Computed values

PBE+D3(BJ) run on ordered Zr₀.₅Ti₀.₅SeTe in Pm, monoclinic finished: a = 6.249 angstrom, lattice parameter b = 3.691 angstrom, lattice parameter c = 6.381 angstrom
WC run on ordered Hf₀.₅Zr₀.₅O₂ in P2₁, monoclinic (remark: doubtful: it includes the strain energy of another functional's geometry) finished: formation energy from the elements = -3.7 eV/atom
SevenNet-0 (machine-learned potential) run on Bi-I(11-20), 9.2 Å thick layer finished: γ_surf = 0.2 J m⁻² [observed: Bi (phase not stated): mean surface energy 0.5 J/m² (513 K)]
DFT (PBE) run on CuAl2-type In₂Ag(101), 6.7 Å thick layer finished: average nearest-neighbor distance ⟨d_NN⟩ = 2.891 angstrom, separation of the film's two opposite outermost atomic planes = 5.239 angstrom, smallest interatomic separation = 2.849 angstrom
DFT (PBEsol) run on InLiO in P4/mmm, (110) surface, 10.4 Å film (remark: doubtful: it includes the strain energy of another functional's geometry) finished: γ_surf = 0.5 J m⁻²
DFT (PBE) run on monoclinic HfO2 in P21/c, (001) surface, 5.2 Å film finished: IP = 7.1 eV
MACE-MPA-0 (machine-learned potential) run on RuSrO₃ in Cmcm, orthorhombic finished: formation energy from the elements = -1.9 eV/atom
LAK run on FeSe in P4/nmm, tetragonal, Sb_Se center, 25% Sb substitution (remark: doubtful: the cells may be in different spin or electronic states, so their differences needn't come from the stated change) finished: DOS near E_F (about ±0.4 eV) = 0.784 states/eV per atom, spin polarization near the Fermi level = -23.53 %, total magnetization of the cell = 10.01 μB, largest on-site spin moment = 2.646 μB